Calculated properties

- bare α-quartz SiO2(0001), closed by siloxane bridges, etch step (*O)4Si + HF(g) + HF(g) → (*O)3SiF + *OH + HF(g) (HF breaking the Si-O back bond, with a second HF as the proton's relay), 1.44 nm² surface cell: HSE06-D3(BJ)//r2SCAN+rVV10 with a ωB97M-V cluster correction (remark: not checked against measurements; includes a rearrangement after desorption) desorption energy of the gaseous product -0.32 eV
- elementary step NH<sub>2</sub>* + * → NH* + H* on Ru(0001): RPBE//rev-vdW-DF2 activation barrier from the adsorbed reactant 0.79 eV
- Si, In-H pair (In<sub>Si</sub>–H<sub>i</sub>), ground-state structure at each charge state q: HSE relaxation volume (charge 0) 18.7 Å³, slope of the formation energy with tensile biaxial strain in the (001) plane (charge 0, minimum over orientations) -151 meV/%, slope of the formation energy with tensile biaxial strain in the (001) plane (charge 0, maximum over orientations) -131 meV/%, slope of the formation energy with tensile strain under uniaxial stress along [110] (charge 0, minimum over orientations) -78 meV/%, slope of the formation energy with tensile strain under uniaxial stress along [110] (charge 0, maximum over orientations) -54 meV/%
- electron-induced heterolytic cleavage CFBrI<sub>2</sub> → CBrI<sub>2</sub>⁺ + F⁻ in the gas phase: r2SCAN-D4//ωB97X-D3(BJ) (remark: not checked against measurements) thermochemical threshold energy at 0 K 8.43 eV
- the gas-phase ion-pair formation e⁻ + Htriaz → (CH3)2CHNHNNC(CH3)2⁺ + H⁻ + e⁻, parent molecule: 1,3-diisopropyltriazene: ωB97M-V//ωB97X-D3(BJ) (remark: not checked against measurements) thermochemical threshold energy at 0 K 8.51 eV
- alpha-AlF3 [R-3c], interstitial Cr: r2SCAN with HSE06 band edges (remark: a lower state may be missing; an unsure finite-size correction) zero phonon line (hole capture at charge +1) 5.66 eV, relaxation energy (hole capture at charge +1) 1.73 eV, mean phonon energy (hole capture at charge +1) 59 meV, lower bound on the Huang Rhys factor (hole capture at charge +1) 29.4, classical barrier to nonradiative capture (hole capture at charge +1) 2.24 eV, emission width at 300 K (hole capture at charge +1) 0.83 eV
- Si<sub>42</sub>C<sub>10</sub>O<sub>64</sub> model of amorphous silicon oxycarbide containing 9 at.% carbon and no hydrogen, reaction Si-C + HF → Si-F + H-C of one molecule with one Si-C bond, scissile bond 2.05 Å, one site picked for a low-lying TS, Si reaction center bound to 2 O and 2 C, departing C bound to 4 Si at 100°, 101° and 113° from the scissile bond: r2SCAN+rVV10 (remark: this method missed its lab check on reaction energies; the glass is a bond-switching model) reaction energy (from the free gas and the empty glass, negative if favourable) -1.51 eV
- fluorinated m-HfO<sub>2</sub>(-111) (18.3 F/nm²), one impact of a neutral 25 eV H atom, incidence along the surface normal, impact parameter 1.14 Å with respect to F at height 1.0 Å and 1.30 Å with respect to Hf at depth 0.5 Å, surface temperature 0 K, depth counted downward from the top host atom: r2SCAN molecular dynamics (remark: one trajectory, not a mean) gain in potential energy (at 42.8 fs) 2.40 eV, gain in potential energy (at 84.1 fs) 1.69 eV